monolayer TiS3 in contact with 1T-TaS2 was studied in r2SCAN+rVV10 with HSE06 band edges (remark: this method failed a lab check: a barrier's change between two contacts, against spectra), where its n-type Schottky barrier equals 0.59 eV and its p-type Schottky barrier equals 0.526 eV.

CuInSe2(110) covered by cubic CdS(110) was studied in HSE06 hybrid DFT, where its ΔEv (CdS relative to CuInSe2) equals -1.22 eV. Measurements on the interface of CdS with CuInSe2 find a valence band offset of 0.8 eV (CuInSe2's edge is the higher, polycrystal, Cu-poor CuInSe2 film surface, chemical bath deposited CdS with S/Se intermixing, photoelectron spectroscopy).

Mg(0001)/S-terminated Ti2SC(0001) was studied in r2SCAN+rVV10, where its W_sep equals 2.11 J m-2, its adhesion energy Wad (capped at twice the metal's surface energy) equals 1.33 J m-2, its angle of contact equals 0 deg and its separation between the metal and substrate slabs equals 1.96 angstrom.

monolayer MoS2 in contact with Au(110) was studied in r2SCAN+rVV10, where its energy per unit area to separate the interface into unrelaxed slabs equals 0.773 J m-2, its sheet-to-surface distance equals 2.466 angstrom, its contact work function equals 5.032 eV and its vacuum level change (sheet-covered minus bare surface) equals -0.319 eV.

Within r2SCAN with HSE06 band edges, TiTe on GaN(000-1) (remark: this method failed its lab check) is found to have an n-type Schottky barrier of 1.16 eV and a p-type Schottky barrier of 1.99 eV.

RbHgF3(110) covered by Nb(110) was studied in r2SCAN+rVV10 with HSE06 band edges (remark: this method failed a lab check: a barrier's change between two metals on one substrate), where its n-type Schottky barrier equals -0.27 eV and its p-type Schottky barrier equals 2.49 eV.

AgTcO4(112) covered by Al(110) was studied in r2SCAN+rVV10 with HSE06 band edges (remark: this method failed a lab check: a barrier's change between two metals on one substrate), where its n-type Schottky barrier equals 0.18 eV and its p-type Schottky barrier equals 2.33 eV.

a Sr/AlN(000-1) Schottky junction was studied in r2SCAN meta-GGA, where its γ_int equals 1.24 J m-2.

hexagonal C(0001) on top of Sr2Si(001) was studied in r2SCAN+rVV10, where its shortest interatomic distance across the interface equals 2.96 angstrom and its interfacial dipole energy equals 1.60 eV.

Within r2SCAN+rVV10, I222 Ag2BaSnSe4(010) on P63/mmc CaIn2P2(0001) is found to have a W_sep of 1.12 J m-2, a shortest interatomic distance across the interface of 2.51 angstrom and an interfacial dipole energy of 0.86 eV.

the a-Zr0.6Hf0.4O2/Ge heterojunction was studied in r2SCAN with hybrid band edges (remark: a learned potential made the glass; this method failed its lab check), where its ΔEc (Zr0.6Hf0.4O2 relative to Ge) equals 2.233 eV and its ΔEv (Ge relative to Zr0.6Hf0.4O2) equals 2.783 eV.

Ir(100) on top of CdP2(100) was studied in r2SCAN+rVV10, where its shortest interatomic distance across the interface equals 2.36 angstrom and its interfacial dipole energy equals 1.73 eV.